Calculated properties

- cesium peroxide (CsO) (Cmce), (1 1 0)-oriented surface, 13.3 Å thick layer: HSE12s calculated E_g (direct) 2.044 eV
- Ga₄SSe₃ (Pmc2₁): HISS+SOC calculated E_g (direct) 2.347 eV
- O₆ScTaZr (P4₂nm), (1 0 0)-oriented surface, 7.2 Å thick layer: PBEsol calculated E_g (direct) 3.458 eV
- In2S3 (Cmc21): r2SCAN+D3(BJ) calculated E_g (direct) 1.841 eV [lab value: In2S3 (β, I41/amd): smallest direct gap = 2.03 eV (300 K, optical)]
- WMoSSe3 (P21/m), sheet, 2 layers: HISS calculated E_g (direct) 2.153 eV, harmonic average of the effective mass of holes over crystal directions 1.113 mₑ
- BaBr₆Ca₂ (P3̄1m), (112̄0)-oriented surface, 7.4 Å thick layer: HSE06 calculated E_g (direct) 5.531 eV
- CdHg4SSe4 (I-4m2), (100) surface, 6.4 Å film: vdW-DF2 calculated E_g (direct) 0.579 eV
- Ag₂BeSnTe₄ (I4̄2m), (1 0 0)-oriented surface, 9.1 Å thick layer: HSE06 calculated E_g (direct) 1.035 eV
- Cs₂SbTl (Imm2), (1 0 0)-oriented surface, 13.8 Å thick layer: HSE06 calculated E_g (direct) 0.874 eV
- M-fergusonite lutetium niobate, (1 1 0)-oriented surface, 4.7 Å thick layer: HSE06 calculated E_g (direct) 5.661 eV
- As₂CdNa₄ (R3̄m): HSE06 calculated E_g (direct) 1.215 eV
- MgCdZn3Te5 (Imm2), (010) surface, 8.8 Å film: HSE06 calculated E_g (direct) 2.627 eV
- OSrTeZn (P6₃mc), (112̄0)-oriented surface, 8.3 Å thick layer: HISS calculated E_g (direct) 3.672 eV
- double perovskite La₂MgO₆Zr, (0 1 0)-oriented surface, 11.5 Å thick layer: HSE06 calculated E_g (direct) 4.846 eV
- In3P2As (P63mc), (10-10) surface, 7.3 Å film: HSEsol calculated E_g (direct) 1.622 eV
- Cu₂GeO₃ (Cc), (0 1 0)-oriented surface, 10.6 Å thick layer: HSE06 calculated E_g (direct) 1.769 eV
- Cs₄HgP₂ (R3̄m): PBEsol calculated E_g (direct) 1.141 eV
- PbO2 (Pnma): HSE06 (remark: doubtful) calculated E_g (direct) 0.656 eV
- F₅K₄Rb, thin film exposing the (110) face, film thickness ~11 Å, {321}-oriented with respect to the parent cubic axes, Tl in place of the outermost K: PBEsol calculated E_g (direct) 4.820 eV
- Cd₂SSe₂Zn (Cmc2₁): HISS calculated E_g (direct) 2.383 eV
- lithium hexafluorostannate (Li₂SnF₆) (P4₂/mnm), (0 0 1)-oriented surface, 9.2 Å thick layer: MS-PBEl calculated E_g (direct) 6.131 eV
- HgZn2S3 (P21): HISS calculated E_g (direct) 2.295 eV
- Br₂Cl₂Cs₂Pb (I4/mmm), (1 0 0)-oriented surface, 14.0 Å thick layer: HISS calculated E_g (direct) 3.891 eV
- CaFAt (P4/nmm), sheet, 3 layers: HSE06+D3 calculated E_g (direct) 4.234 eV